Computed values

[PW91] Y4Pd4AlBi (P4/m), -3% uniaxial strain along [100]: N(E) within ~0.2 eV of EF = 0.580 states/eV per atom, uniaxial stress (tension positive) = -2.579 GPa